Simulation summary

Si dangling bond (backed by two Si and one O) with added NH2 near the interface of SiO2 on Si0.75Ge0.25(001) strained to Si, 0.8 Å into the Si0.75Ge0.25 from interface 2 | HISS (remark: one site in one model; the site was built around H, so may be tight; a lower structure may be missing; its depth differs with its charge; not checked against measurements) | binding energy (positive if bound) relative to a free NH2 radical (charge 0 before and after): 3.10 eV | binding energy (positive if bound) relative to a free NH2 radical (Fermi level at the VBM of Si0.75Ge0.25): 2.67 eV | binding energy (positive if bound) relative to a free NH2 radical (Fermi level at mid-gap of Si0.75Ge0.25): 3.10 eV | binding energy (positive if bound) relative to a free NH2 radical (Fermi level at the CBM of Si0.75Ge0.25): 3.10 eV
Ga dangling bond (backed by two As and one O) with added NH2 near the interface of Al2O3 on cation-terminated In0.5Ga0.5As(001), 0.3 Å into the In0.5Ga0.5As from interface 2, the lower cation-terminated (001) face of In0.5Ga0.5As against Al2O3 | HSE06 (remark: one site in one model; the site was built around H, so may be tight; a lower structure may be missing; the passivant also bonds to other atoms; not checked against measurements) | binding energy (positive if bound) relative to a free NH2 radical (charge 0 before and after): 3.34 eV | binding energy (positive if bound) relative to a free NH2 radical (Fermi level at the VBM of In0.5Ga0.5As): 2.17 eV | binding energy (positive if bound) relative to a free NH2 radical (Fermi level at mid-gap of In0.5Ga0.5As): 2.43 eV | binding energy (positive if bound) relative to a free NH2 radical (Fermi level at the CBM of In0.5Ga0.5As): 2.69 eV